DFT results

At the r2SCAN level, Ge2 Ir1 La1 Ru1 [I$\bar{4}$m2] shows an imaginary part of the interband dielectric function at 3 eV of 11 and an imaginary part of the interband dielectric function at 5 eV of 10.
According to r2SCAN, Al3 Ge1 Ni4 [R3] has an imaginary part of the interband dielectric function at 3 eV of 14 and an imaginary part of the interband dielectric function at 5 eV of 11.